Computed values

1. InGaSb2 (F-43m): TPSS (remark: doubtful: it includes the strain energy of another functional's geometry) total energy with respect to the P-4m2-ordered phase 6.032 meV atom⁻¹